According to HSE06-D3(BJ)//r2SCAN+rVV10, the etch step (*O)SiF3 + HF(g) + H2O(g) → *OH + H2O(g) + SiF4(g) (HF breaking the last Si-O back bond, with H2O as the proton's relay; once the site has reacted with 2 HF) on α-quartz SiO<sub>2</sub>(10-10) with 7.6 vicinal silanols per nm² (1.31 nm² cell) (remark: r2SCAN+rVV10 missed its lab check on barriers; a higher saddle may lie on the way; a lower path may exist; the saddle covers only a later part of the step; the saddle covers only part of the step) has an E(TS) − E(adsorbed products) of 0.94 eV.